Calculated properties

According to PET-OMAD-S (machine-learned potential), InGeP (space group R3m) (remark: without LO-TO splitting) has a highest zone-center phonon frequency of 300 cm⁻¹. According to PET-OMAD-S (machine-learned potential), NbRh2Al (space group Fm-3m) (remark: without LO-TO splitting) has a highest zone-center phonon frequency of 273 cm⁻¹. According to rVV10, C6H3I3 (space group P212121) (remark: without LO-TO splitting) has a highest zone-center phonon frequency of 3107 cm⁻¹. According to DFT-PBEsol, ordered PbZnS0.5Se1.5 (space group R3m) (remark: without LO-TO splitting) has a highest zone-center phonon frequency of 247 cm⁻¹. At the DFT-PBEsol level, LiPd2 (space group Fd-3m) (remark: without LO-TO splitting) shows a highest zone-center phonon frequency of 329 cm⁻¹. According to SevenNet-l3i5 (machine-learned potential), HfZr4C4N (space group I4/mmm) (remark: without LO-TO splitting) has a highest zone-center phonon frequency of 572 cm⁻¹. At the rigid-ion Morse (force field) level, ordered Ba0.5SrCa0.5SnTiO6 (space group R3m) (remark: without LO-TO splitting) shows a highest zone-center phonon frequency of 884 cm⁻¹. According to SevenNet-0 (machine-learned potential), InTaP2O8 (space group C2/m) (remark: without LO-TO splitting) has a highest zone-center phonon frequency of 1185 cm⁻¹. At the DFT (LDA) level, PdInSn4 (space group P4/mmm) (remark: without LO-TO splitting) shows a highest zone-center phonon frequency of 151 cm⁻¹. At the rVV10 level, C6H6N2OS2 (space group P21) (remark: without LO-TO splitting) shows a highest zone-center phonon frequency of 3406 cm⁻¹. At the MACE-MPA-0 (machine-learned potential) level, TaCu5 (space group P-62m) (remark: without LO-TO splitting) shows a highest zone-center phonon frequency of 210 cm⁻¹. At the DFT-PBEsol level, SrMnWO6 (space group P312) (remark: without LO-TO splitting) shows a highest zone-center phonon frequency of 784 cm⁻¹. At the DFT-PBEsol level, Zr4MoGa (space group P4/mcc) (remark: without LO-TO splitting) shows a highest zone-center phonon frequency of 226 cm⁻¹. At the DFT-PBEsol level, Mg2PtAl (space group P63/mmc) (remark: without LO-TO splitting) shows a highest zone-center phonon frequency of 343 cm⁻¹. According to DFT-PBEsol, LuTi3N4 (space group P63/mmc) (remark: without LO-TO splitting) has a highest zone-center phonon frequency of 622 cm⁻¹. At the DFT-PBEsol level, TiPt3Ag2 (space group Cmmm) (remark: without LO-TO splitting) shows a highest zone-center phonon frequency of 234 cm⁻¹.